a Si dangling bond (backed by three N) with added O near the interface of SiO2 on Si3N4 (a-Si3N4 side of interface 1, d = 2.0 Å) was studied in DFT-r2SCAN (remark: one site in one model; the site was built around H, so may be tight; a lower structure may be missing; the defect moves or rebonds away from this site; not checked against measurements), where its binding energy Eb referenced to an isolated O atom, positive for a bound state, with the defect charge unchanged at 0 equals 5.82 eV, its binding energy Eb referenced to an isolated O atom, positive for a bound state, with the defect charge unchanged at -1 equals 7.53 eV, its energy released on binding a free O atom, with the Fermi level at the valence-band maximum of amorphous Si3N4 equals 5.40 eV, its binding energy of O relative to a free O atom (positive if bound), Fermi level at midgap of amorphous Si3N4 equals 7.10 eV and its Eb(O) at EF = EC of a-Si3N4 (vs. free O atom, Eb > 0 means bound) equals 7.53 eV.
Within HSE06-D3(BJ)//r2SCAN+rVV10, the reaction Zr(C2H5)* + 3 F* → Zr vacancy + ZrF3(C2H5)(g) at a top Zr atom (originally bonded to 6 F) on (100) surface of β-ZrF4 (in-plane supercell area: 1.54 nm2) (remark: not checked against measurements) is found to have an E_des(etch product) of 3.42 eV.
Within scalar-relativistic LDA, an isolated pair of neutral Ge and Sb atoms (lowest electronic state found, relative to the separate atoms) (remark: not checked against measurements) is found to have a pair potential V(r) at r = 1.3 Å of 43.88 eV, a pair potential V(r) at r = 1.4 Å of 27.50 eV, a pair potential V(r) at r = 1.5 Å of 16.62 eV, a pair potential V(r) at r = 1.6 Å of 9.302 eV, a pair potential V(r) at r = 1.8 Å of 1.105 eV and a pair potential V(r) at r = 2 Å of -2.353 eV.
gaseous Ta(OMe)3 (name: trimethoxotantalum) was studied in ωB97M-V//ωB97X-D3(BJ) (remark: not checked against measurements), where its vertical IE equals 5.90 eV and its IP_ad equals 5.80 eV.
A surface Mo atom (bonded to 10 Mo, and to Ru of the adsorbate; level with the adsorbate-free surface's top heavy atom; one of 2 alike) beside intact adsorbed RuCp2 on bare Mo(110) surface (adsorbed at a surface density of 0.89 × 10¹⁴ per cm²) was studied in r2SCAN ΔSCF on r2SCAN+rVV10 geometries (remark: its lab check passed, but had no case like this; partly dissociated, with a bond stretched by over 18%), where its Mo 3d5/2 binding energy (referenced to the Fermi level, calibrated to one measured line) equals 227.86 eV, its Mo 3d5/2 core-level shift with respect to the substrate line equals -0.04 eV, its Mo 3d5/2 CLS in the initial-state approximation, relative to the substrate peak equals -0.02 eV and its Mo 3d5/2 XPS shift due to final-state effects, measured from the substrate's own peak equals -0.02 eV.
Within LAK + Boltzmann transport, one nickel atom per cell adsorbed on Si-terminated fluorite NiSi2(111) (as-cut spacing of 0.78 Å from the top layer to the (Ni) layer below, A = 151 Å² per surface cell) (remark: the same calculation in r2SCAN missed its lab check on pure metals) is found to have a non-specularity 1 − p of electron scattering (0 if specular) of 0.553, a resistivity increase due to surface scattering times film thickness, per surface, for thick films of 17.33 μΩ cm nm, a diffuse-scattering cross-section of a single defect of 6.5 Å² and an increase in ρt over the clean surface, normalized to 1 defect per nm² of 2.02 μΩ cm nm.
An In atom (neighbours O at 2.10, 2.15, 2.15 and 2.21 Å; nearest metal In at 2.90 Å; 4.79 Å from the defect) with the most spin in its sphere at an O vacancy holding one H (charge 0; as H on metal; the missing O was bonded to 2 In and 2 Ga; nearest metals Ga at 2.0 Å, In at 2.3 Å, Ga at 2.4 Å, In at 2.4 Å and Ga at 3.4 Å) in amorphous ternary oxide containing indium and gallium in a mole ratio of 3 to 1 was studied in DFT-r2SCAN (remark: not checked against measurements; a learned potential made the glass; it may ionize in a larger cell; this method's Ga and In couplings were 30 to 70% too small in two measured radicals; the isotropic part lacks core polarization; this form is never the stable one in HSE06), where its ¹¹⁵In hyperfine tensor average (Axx + Ayy + Azz)/3 equals 3766 MHz, its ¹¹⁵In hyperfine coupling tensor principal component (smallest in magnitude) equals 3672 MHz, its second-strongest principal hyperfine coupling to the indium-115 nucleus equals 3674 MHz and its ¹¹⁵In A-tensor principal value (largest by absolute value) equals 3954 MHz.
the Ru(0001) slab with a single Br-for-Ru substitution at 4.2 Å depth was studied in r2SCAN+rVV10 on rescaled rev-vdW-DF2 geometries (remark: the same calculation in rev-vdW-DF2 missed its lab check on pure metals), where its substitution energy ΔE_sub (Br source: HBr gas minus 0.5 H2, Ru sink: solid Ru) equals 4.54 eV.
Within DFT-HSE06, C in an interstitial position (C_i) in zinc-blende AlAs [F-43m, #216] is found to have a nearest-neighbor C-As distance (charge state +1) of 1.80 Å, a nearest-neighbor C-As distance (charge state 0) of 1.85 Å, a nearest-neighbor C-Al distance (charge state -1) of 1.95 Å and a nearest-neighbor C-Al distance (charge state -2) of 1.91 Å.
Within HSE06 ΔSCF on r2SCAN+rVV10 geometries, an N atom (in C2H6N; bonded to 2 C, and to Hf of the surface) of the adsorbed product of the step HfCp(NMe2)3 → Hf(C5H5)(NMe2)2* + NMe2* on bare monoclinic HfO2(-111) (coverage 0.76 per nm²) (remark: not checked against measurements; the product may have lower forms) is found to have a ΔBE(N 1s) vs. N bonded to 2 C and 1 Hf in HfCp(NMe2)3(g) of -0.85 eV.
Within r2SCAN+rVV10 + SOC, P on B's site in free-standing monolayer h-BN (remark: the conduction band edge is a weakly bound state; such values missed their lab check) is found to have a (1+/0) charge transition level below the CBM of 5.12 eV.
The etch step (*Si)SiF3 + F(g) → *Si• + SiF4(g) (F• breaking the last Si-Si back bond; once the site has reacted with 2 F2) on Si(100)(2×1)-F, one F atop each dimer atom (in-plane supercell area: 1.18 nm2) was studied in HSE06-D3(BJ)//r2SCAN+rVV10 with a CCSD(T) cluster correction (remark: not checked against measurements), where its E_rxn, isolated reactants to isolated products equals -4.48 eV.
Within r2SCAN + T-matrix and Boltzmann transport, a W-for-Ge substitution (W_Ge) in zinc-blende Ge0.5Si0.5 (ordered configuration, charge state 0, spin S = 2/2, n_def = 1 × 10²⁰ cm⁻³) (remark: this method missed its lab check; leaves out scattering by the defect's spin or reorientation; the real, disordered material conducts heat much less well) is found to have a mean phonon relaxation rate due to defect scattering at 0.5 THz of 0.042 ns⁻¹, a mean phonon relaxation rate due to defect scattering at 1 THz of 0.81 ns⁻¹, a mean phonon relaxation rate due to defect scattering at 1.5 THz of 6.7 ns⁻¹, a mean phonon relaxation rate due to defect scattering at 2 THz of 92 ns⁻¹, a mean phonon relaxation rate due to defect scattering at 3 THz of 100 ns⁻¹ and a mean phonon relaxation rate due to defect scattering at 4 THz of 63 ns⁻¹.
The reaction Al-O + NH3 → Al-NH2 + H-O of one molecule with one Al-O bond in HfAl2O5 in non-crystalline form (at one 1.83 Å bond picked for a low transition state and for a low product, with the attacked Al bonded to 4 O, and the leaving O to 2 Al and 1 Hf at angles of 109° and 132° to the bond, at the transition state) was studied in r2SCAN+rVV10 (remark: a learned potential made the glass; other bonds change too), where its imaginary vibrational frequency with the remaining glass atoms frozen equals 415 cm⁻¹, its separation between the Al under attack and the departing O equals 2.73 Å, its distance between the attacked Al and the N of the molecule equals 1.88 Å, its d(N_molecule–H_transferred) equals 1.22 Å and its distance between the leaving O and the transferred H equals 1.21 Å.
amorphous Ni50Zr50 with one added Au atom (relaxation started from the biggest holes in the network, averaged over sites) was studied in RPBE on r2SCAN geometries (remark: the same calculation in r2SCAN missed its lab check; a learned potential made the glass; other atoms move most in some hops; single hops understate the barrier to diffusion), where its lowest barrier for a single hop equals 1.08 eV.
the reaction W(N(CH3)2)* + O* → W(CH3NCH2)* + OH* on W(110) was studied in rev-vdW-DF2 (remark: this method puts whole depositions too far uphill), where its ΔE of reaction with adsorbates at infinite separation equals 0.54 eV.
the elementary step Ti(C2H5)Cl3* → TiCl3* + C2H5* on Al-terminated γ-phase TiAl(110) was studied in r2SCAN+rVV10//rev-vdW-DF2 (remark: the same calculation in rev-vdW-DF2 missed its lab check; the slab's lower magnetic state isn't used), where its activation barrier relative to the adsorbed reactant equals 0.72 eV.
the gas-phase dissociation IrMeCl2⁺ → IrMeCl⁺ + Cl was studied in ωB97M-V//ωB97X-D3(BJ) (remark: not checked against measurements; a ground state's spin is unsure), where its E_diss at 0 K equals 2.81 eV.
perovskite SrTiO3 with 1 Sr replaced by Mg in a supercell of 4 formula units (stress-free, space group Pm, pseudocubic axes a ≤ b ≤ c, single domain at 0 K and fixed strain) was studied in DFT-PBEsol (remark: the same calculation in r2SCAN+rVV10 missed its lab check; the cell is polar, so this may be a frozen ferroelectric's response; omits the quantum motion that keeps real SrTiO3 non-polar), where its mean static dielectric constant ε0 equals 66.6, its zero-frequency relative permittivity along a equals 63.2, its static permittivity in the b direction equals 112 and its total (ionic + electronic) dielectric constant in the c direction equals 24.8.
Within DFT-PBEsol, the band of the bend of OH bonded to two Al (one mode per cell) at the reacting site before the step O-HfCl3* + H2O → O-HfCl2(OH)* + HCl (earlier: HfCl4 binds at O-H and loses Cl as HCl) on hydroxyl-covered (0001) face of alpha-Al2O3 with 15.3 bridged OH groups/nm² (slab model with a cell area of 1.4 nm²) (remark: not checked against measurements; rough, from few k-points) is found to have an IIR per cell (in-plane, x + y) of 240 km/mol.
Within RPBE + defect scattering theory, Cl on Al's site in Al3Ti [I4/mmm] (the 2b Al site, D022 structure) (remark: not checked against measurements) is found to have an isotropic average of the dilute-limit defect resistivity per at.% of 18.0 μΩ cm per at.%.
layered hexagonal (held flat) AlN with Sc on 25% of the cation sites (clamped to the wurtzite phase's (0001) plane at -2% biaxial strain, one quasi-random Al36Sc12N48 cell) was studied in DFT-PBEsol (remark: not checked against measurements), where its lattice constant a equals 3.162 Å and its c-axis length equals 4.544 Å.
the reaction cyclo[CH(SiCl2)CHCHCHCH]* → (Cp)* + SiCl2* on Co/Si-terminated CoSi(100) was studied in r2SCAN+rVV10//rev-vdW-DF2 (remark: the same calculation in rev-vdW-DF2 missed its lab check; the slab's lower magnetic state isn't used), where its activation barrier relative to the adsorbed reactant equals 0.70 eV.
Within r2SCAN-D4//ωB97X-D3(BJ), the gas-phase dissociative ionization e⁻ + ZnMe2(NH3) → ZnMe(NH3)⁺ + CH3 + 2 e⁻ (remark: not checked against measurements) is found to have a 0 K thermochemical threshold energy of 8.00 eV.
(benzene)(1,3-cyclohexadiene)ruthenium adsorbed on a full inhibitor layer of acetic acid (bound by AcOH + OH* → C2H3O2* + H2O; 0.7 per nm²) on model SiOCH: methylated a-SiO2, 2.8 Si-CH3 nm⁻², 1.4 OH nm⁻² (1.45 nm² periodic slab model) was studied in transition-state theory on rev-vdW-DF2//r2SCAN+rVV10 (remark: not checked against measurements; one patch of a glass that a learned potential made; the slab may have a lower form; with estimated vibrations), where its base-10 logarithm of the rate constant for desorption of the intact molecule in s⁻¹ at 150 °C equals 12.8.
Within rev-vdW-DF2, the reaction AlH(CH3)2F* + TaF4* → Al(CH3)2F* + TaHF4* on Al-terminated Al3Ta(110) (remark: this method missed its lab check; no saddle, as the path falls straight to the products) is found to have an energy barrier of the proposed pathway from the isolated adsorbed reactants of 0.35 eV.
Within DFT-r2SCAN, Mn at the fcc Rh Σ5 (210)[001] symmetric tilt GB (one impurity atom per 0.81 nm²) (remark: only its sign was checked against measurements; the host has moments that may be an artifact) is found to have a Rice-Wang change in work of separation per solute atom, solute at its most stable site on either fracture surface (negative if embrittling) of -0.50 eV and a change in the Griffith work of interfacial separation due to the solute (most stable site on either fracture surface) of -0.10 J/m2.
interstitial N at the coincidence interface of B20 CoSi(001) with TiN(001) (one solute atom per 0.77 nm², matched at 4:9 surface cells, rotated by 0°, TiN strained by -2.4% and -2.4%) was studied in DFT-r2SCAN (remark: not checked against measurements; an idealized interface, with no sites tried inside the TiN; the host has moments that may be an artifact; the interface was relaxed in a higher electronic state), where its free-surface segregation energy from an interstitial site in bulk CoSi (negative if bound), solute on the TiN fracture surface equals -1.63 eV.
wurtzite GaN with Sc on 8.33% of the cation sites ((0001) film at -2% biaxial strain, one quasi-random Ga44Sc4N48 cell) was studied in r2SCAN+rVV10 (remark: the same calculation in HSE06 missed its lab check), where its calculated E_gap (counting any defect levels) equals 2.64 eV.
Within ωB97M-V//ωB97X-D3(BJ), SiH2Cl2 + CH3OH → SiH2ClOCH3 + HCl (gas-phase protonolysis) (remark: this method missed its lab check on activation energies; part of the path wasn't followed, so the barrier may be higher) is found to have an enthalpy of the singlet transition state relative to the separated reactants at 298 K of 34.7 kJ mol⁻¹.
Bi(NH3)(OH)(H2O)5²⁺ (aq) (distorted pentagonal bipyramidal, singlet) was studied in ωB97M-V/SMD//B3LYP-D4 with no outer waters, where its energy of the highest occupied molecular orbital equals -10.720 eV, its LUMO energy level (E_LUMO, potentially a diffuse state) equals 0.499 eV, its continuum-model energy of solvation equals -889.5 kJ mol⁻¹ and its molecular dipole moment referenced to the center of mass equals 8.61 D.
Within DFT-r2SCAN, F in an interstitial position (F_i) in cubic CTa [Fm-3m, #225] (most stable configuration, F on the site of a displaced C atom, 6 Ta and 4 C neighboring F, host C left off lattice positions, F from HF with H2 evolution) (remark: not checked against measurements) is found to have a solution energy E_sol excluding zero-point energy of 5.39 eV and a solution energy E_sol including zero-point energy of 5.33 eV.